Calculated properties

Crystal & Space group & Theory & Remark & Result \\
\hline
chromium metaphosphate (CrP$_3$O$_9$) & P2$_1$/c & r2SCAN+U & without LO-TO splitting & highest Γ-point phonon frequency 1332 1/cm \\
Ag$_6$GeF$_{12}$ & R-3 & r2SCAN meta-GGA & - & nearest-neighbour bond length d(Ge–F) 1.81 angstrom; nearest-neighbour bond length d(Ag–F) 2.17 angstrom \\